First-principles data

Task: estimate the r2SCAN result for Mn2Cu3Sb4 [P63/mmc].
Answer: dNN(Mn–Sb) 2.63 Å, shortest Cu–Cu distance 2.66 Å and shortest Mn–Mn distance 2.66 Å

Q: What does r2SCAN give for Zr4Ta2In3N3 [C2/c]?
A: The DOS(EF) is 0.38 per eV per atom.

Q: What does r2SCAN shifted to the HSE06 gap give for NaZn(BH4)3 [P21/c]?
A: The n (E ∥ b, λ = 589 nm) is 1.57, the n(589 nm) for E ⊥ bc is 1.62 and the refractive index at 589 nm for light polarized along c is 1.62.

Q: What does r2SCAN give for NiRu3As4 [Pm]?
A: The per-atom electron population of the occupied As(4p) states is 3.4 and the mean energy of the filled arsenic 4p states measured from the Fermi level is -4.59 eV.

Task: estimate the r2SCAN result for Li2PbIrO6 [R3].
Answer: E_hull 63 meV atom⁻¹, energy of cohesion 4.25 eV per atom, crystal density 7.83 g/cm3 and ΔEf with SOC -1.216 eV per atom

Task: estimate the r2SCAN result for TiNi6Zn5 [P2/m].
Answer: mean atomic volume 11.8 Å3/atom

Task: estimate the r2SCAN result for KCdAu3(CN)6 [P312].
Answer: effective mass of holes in the a–b plane 1.0 m_e and c-axis hole mass mh,c 9.9 m_e

Task: estimate the r2SCAN+rVV10 result for C14H15NO5 [P-1].
Answer: avg. Bader charge (C) 0.42 e, avg. Bader charge (H) 0.09 e, avg. Bader charge (O) -1.19 e and avg. Bader charge (N) -1.35 e

Task: estimate the r2SCAN result for Fe6AlSn [P4/mmm].
Answer: unsigned on-site spin magnetic moment (Fe, w/ SOC) 2.71 Bohr magnetons and net spin moment with SOC 15.37 μB per formula unit

Task: estimate the r2SCAN+rVV10 result for Eu4AsS3 [I4/mmm].
Answer: saturation magnetization 1.54 T and spin polarization P at the Fermi energy 100 %

Q: What does r2SCAN+rVV10 give for C10H10Cl5FeN2 [Ama2]?
A: The electron effective mass mn* (density of states) is 22 m_e, the conduction band effective density of states Nc at 300 K is 2.5e+21 cm^-3, the E(next same-spin CB) − E(lowest CB) is 0.00 eV, the valence-band hole effective mass is 3.1 m_e, the valence band DOS mass is 8.2 m_e and the effective density of states at the valence band edge at 300 K is 5.9e+20 cm^-3.

Task: estimate the r2SCAN result for Hf2MoSn [P4/mmm].
Answer: reflectivity at 450 nm 52 %, reflectivity at 550 nm 51 %, reflectivity at 633 nm 52 % and reflectivity at 650 nm 53 %

Q: What does r2SCAN+U give for SrFe2O4 [P21/c]?
A: The separation of the two highest valence bands in the VBM spin channel is 0.00 eV.

Q: What does r2SCAN+rVV10 give for GdTeCl [P4/nmm]?
A: The EFG tensor eigenvalue Vzz for Gd is -3.14 ×10²¹ V/m², the quadrupole asymmetry parameter for gadolinium is 0.01, the abs(CQ) for Gd is 96.4 MHz, the Gd NQR frequency ν_NQR (highest line) is 48.2 MHz, the EFG tensor eigenvalue Vzz for Te is -8.66 ×10²¹ V/m² and the quadrupole asymmetry parameter for tellurium is 0.01.

Task: estimate the r2SCAN+rVV10 result for K3In2I5 [C2/m].
Answer: calculated smallest direct gap 2.64 eV and calculated E_gap with SO coupling 2.51 eV

Q: What does r2SCAN give for SrRh(BO3)2 [R-3]?
A: The ε2^inter(0.5 eV) is 7.2, the ε2^inter(0.75 eV) is 0.19, the ε2^inter(1 eV) is 0.00, the ε2^inter(1.25 eV) is 0.03, the ε2^inter(1.5 eV) is 0.62 and the ε2^inter(2 eV) is 0.90.